First-principles data

Q: What does HSE06 on r2SCAN+rVV10 geometries give for polar orthorhombic (Pca21) Hf0.5Zr0.5O2 with Sc on 6.25% of the cation sites and W on 3.12% of the cation sites (stress-free, one quasi-random Zr15Hf14Sc2WO64 cell, uniform polarization reversal with the polar and spacer layers swapping roles) (remark: not checked against measurements; may be too low, as this method's own top may lie elsewhere; another path to the same state is lower)?
A: The switching barrier is 40.2 meV per formula unit.

Q: What does r2SCAN on r2SCAN+rVV10 geometries give for a C atom (bonded to 3 H and C; one of 4 alike) of intact adsorbed Hf(NEtMe)4 on bare MgO(100) (coverage 0.71 per nm²)?
A: The Bader charge of C (ground state) is -0.10 e, the Bader charge of C (with the core hole, counting its charge) is -1.10 e, the adsorbate's gain of Bader electrons with the core hole (which overstates the charge transfer) is 0.12 and the range of the initial-state C 1s shifts over the like atoms (highest less lowest) is 0.37 eV.

Q: What does r2SCAN meta-GGA give for cubic ClNa (#225) (in tension along [111], other stresses relaxed) (remark: past the first instability in r2SCAN)?
A: The transverse strain (along [1-10], at 37.5% tensile strain) is -2.5 %, the transverse strain (along [1-10], at 40% tensile strain) is -2.2 %, the transverse strain (along [1-10], at 42.5% tensile strain) is -1.8 %, the transverse strain (along [1-10], at 45% tensile strain) is -1.3 %, the transverse strain (along [1-10], at 47.5% tensile strain) is -0.7 % and the transverse strain (along [1-10], at 50% tensile strain) is -0.2 %.

Q: What does HSE06 ΔSCF on r2SCAN+rVV10 geometries give for a surface Hf atom (bonded to 6 O and H; 1.2 Å below the adsorbate-free surface's top heavy atom) beside intact adsorbed trisilylamine on bare m-HfO2(001) surface (coverage 0.95 per nm²) (remark: its lab check passed, but had no case like this; the surface is metastable, as it has a lower form; at best metastable, as a reacted form is lower; a bond of the surface opens; less sure for a transition metal in a compound)?
A: The core-level Hf 4f7/2 binding-energy shift (relative to the substrate's own line) is 0.06 eV.